With r²SCAN, we obtain for K7LaIrTa7O24 in No. 1 a density of 7.37 g/cm3, a signed distance to the hull of all other phases (positive above) of 3 meV per atom and an atomization energy per atom of 6.37 eV per atom.